First-principles data

Formula & Case & Theory & Remark & Result \\
\hline
gaseous Si(NMe2)2⁺ & doublet, cation of: bis(dimethylamido)silicon & ωB97X-D3(BJ) & - & Hirshfeld partial charge on silicon 0.58 e; Hirshfeld charge q(NMe2) of each dimethylamido ligand 0.21 e; Hirshfeld ρ_s(Si) 0.67; Hirshfeld spin on each dimethylamide ligand 0.17 \\
chlorine substituting for oxygen in amorphous Ga2O3 & on a threefold O site with Ga neighbors at 1.83, 1.91 and 1.92 Å in the pristine host, Fermi energy at the conduction band edge, with respect to ½Cl2 and ½O2 & DD-PBE0 & a learned potential made the glass; not checked against measurements; one site in one model & E_form, charge state +1 3.74 eV \\
gas-phase reaction Zn(OEt)2 + NH3 → Zn(NH2)(OEt) + EtOH & - & CCSD(T)//PBE0-D3(BJ) & not checked against measurements; the saddle lies below the separated products; the reactants first form a complex; the barrier from the reactants' complex may be much higher & enthalpy of activation at 298 K (one step, relative to separated reactants) -11.4 kJ mol⁻¹ \\
aqueous-phase Si–Ge bond scission by HF + H3O⁺ in the SiGe model cluster SiH2(GeH3)-GeH3 & explicit solvation by 3 extra waters, 1 molar etchant in preassociated form, direct channel, not via an adduct & B3LYP-D4/C-PCM & this method missed its lab check; ωB97M-V's barriers for Ge and SiGe are far above those from measured etch rates & G(top) − G(bottom) at 25 °C for the two points that set the ωB97M-V barrier 144.5 kJ mol⁻¹ \\
the gas-phase ion-pair formation e⁻ + CFCl2 → CFCl⁺ + Cl⁻ + e⁻ & - & CCSD(T)//ωB97X-D3(BJ) & not checked against measurements & thermochemical threshold at 0 K 9.07 eV \\
gaseous IrCp & name: (cyclopentadienyl)iridium & ωB97M-V//ωB97X-D3(BJ) & - & Ir 6s AO contribution to the excess-electron MO (optimized anion) 77 %; fraction of the relaxed anion's excess-electron orbital outside the occupied free-atom shells 16 %; r.m.s. radius of the attached electron's orbital in the geometry-optimised anion 2.1 angstrom \\
splitting of a free AlH(NH3) molecule into neutral Al(NH3) and H fragments & - & ωB97M-V//ωB97X-D3(BJ) & not checked against measurements; a structure keeps a stray imaginary mode & 0 K bond dissociation energy 3.15 eV \\
clean ruthenium (0001) surface & dichlorobis(cyclopentadienyl)hafnium adsorbed on a full inhibitor layer of (dimethylamino)trimethylsilane (bound by SiMe3(NMe2) → SiC5H14N* + ½ H2; 1.9 per nm²), 1.57 nm² periodic slab, gas held at 10 Pa & transition-state theory on rev-vdW-DF2//r²SCAN+rVV10 & not checked against measurements; with estimated vibrations & common logarithm of the fraction of sites occupied by the intact molecule at equilibrium at 250 °C, disregarding reactions -9.9 \\
aqueous-phase Ge–O bond scission by HF + H3O⁺ in the GeO2 model cluster Ge(OH)2F-OGe(OH)3 & microsolvated by 3 additional H2O, c(preassociated etchant) = 1 mol/L, associative path & LC-ωPBE-D3(BJ)/SMD//B3LYP-D4 & this method missed its lab check & overall free-energy barrier ΔG‡ (25 °C, largest climb from the reactants or any earlier minimum) 30.6 kJ mol⁻¹; log10 of the per-bond transition state theory rate in s⁻¹ at 25 °C with 1 M preformed etchant complex 7.4 \\
CH3NCH2 adsorbed on NiSi(111) exposing both Ni and Si atoms & - & RPBE//rev-vdW-DF2 & the same calculation in rev-vdW-DF2 missed its lab check on binding energies & ΔG_ads (harmonic approximation, 200 °C, 10 Pa) -0.06 eV; ΔG_ads (harmonic approximation, 300 °C, 10 Pa) 0.22 eV; ΔG_ads (harmonic approximation, 400 °C, 10 Pa) 0.50 eV \\
O vacancy with 2 added H atoms near the amorphous HfO2/amorphous In3GaZn2O8 interface & z = 6.4 Å into amorphous In3GaZn2O8, with z = 0 at interface 1 & r²SCAN & one site in one model; the passivant doesn't stay bonded at the defect; this method missed its lab check & length of the O-H bond, charge +4 0.979 angstrom; harmonic wavenumber of the O-H stretching vibration for charge state +4 3484 1/cm; fundamental O-H stretch frequency (anharmonic), charge state +4 3244 1/cm; harmonic O-D stretch wavenumber at charge state +4 2537 1/cm; anharmonic O-D stretch wavenumber at charge state +4 2410 1/cm \\
β-Si3N4(10-10) with 4.5 NH2 and 4.5 NH per nm² & etch step (*N)3Si(NH2) + HF(g) → (*N)2SiF(NH2) + *NH (HF breaking the Si-N back bond, with a neighbouring group of the surface as the proton's relay), 1.32 nm² cell & r²SCAN+rVV10 & - & computed thin-slab energy gap before the reaction step, taking surface states into account 4.13 eV; computed E_gap (thin slab, incl. surface states, products adsorbed) 3.93 eV \\